r2SCAN meta-GGA predicts that Nb8N (P42/mnm) has a mean Bader basin volume (Nb) of 17.5 Å³ and a mean Bader basin volume (N) of 10.2 Å³.
r2SCAN meta-GGA predicts that Ti4WC5 (R-3m) has a states at the Fermi level per eV per atom of its element (Ti 3d) of 0.21, a states at the Fermi level per eV per atom of its element (W 5d) of 0.43 and a states at the Fermi level per eV per atom of its element (C 2p) of 0.12.
r2SCAN+rVV10 shifted to the HSE06 gap predicts that Rb2UPu2Se6 (C2/m, monoclinic) has a calculated onset above band gap of 0.04 eV, an onset of direct absorption at 10 per μm of 2.11 eV, a direct absorption at 589 nm of 9.8 per μm and an efficiency of an ideal solar cell 0.5 μm thick by direct absorption of 25.3 %.
r2SCAN+rVV10 predicts that C12H9ClN2O4 (P-1) has an energy of formation of -0.1 eV/atom.
r2SCAN meta-GGA predicts that Y4GeSe2S (P2/m, monoclinic) has a reflectance (450 nm) of 26 %, a reflectance (550 nm) of 28 %, a reflectance (633 nm) of 25 % and a reflectance (650 nm) of 24 %.
r2SCAN+U predicts that ZnCr2VO6 (P1, triclinic) has an elastic constant (C24) of 9.8 GPa, an elastic constant (C25) of -13.9 GPa, an elastic constant (C26) of -3.4 GPa, an elastic constant (C34) of 3.0 GPa, an elastic constant (C35) of -11.2 GPa and an elastic constant (C36) of 0.1 GPa.
r2SCAN meta-GGA gives Sr3MgGa (Cmcm) a bulk modulus of 21 GPa.
r2SCAN+rVV10 predicts that C13H13AgN4O3S (P-1, triclinic) has an electron density of states mass of 6.9 m_e, an effective density of conduction states at 300 K of 4.5e+20 per cm³, a distance to the next conduction band of 0.00 eV, a hole mass of 23 m_e, a hole density of states mass of 11 m_e and an effective density of valence states at 300 K of 9e+20 per cm³.